First-principles data

Q: What does B2GP-PLYP-D3(BJ)//ωB97X-D3(BJ) give for the gas-phase EI fragmentation pathway InF₂Cl + e⁻ → InFCl + F⁺ + 2e⁻ (remark: not checked against measurements)?
A: The reaction threshold energy from thermochemistry at 0 K is 21.73 eV.

Task: estimate the r²SCAN-D4//ωB97X-D3(BJ) result for dissociative ionization of gaseous Nb(SH)₄ by electron impact to give Nb(SH)₃ + SH⁺ + 2 e⁻ (remark: not checked against measurements).
Answer: reaction threshold energy from thermochemistry at 0 K 13.89 eV